DFT results

Within r2SCAN+D3(BJ), Se18S8I (space group P1, triclinic) (close pair) is found to have a minimum I–I separation of 4.475 Å.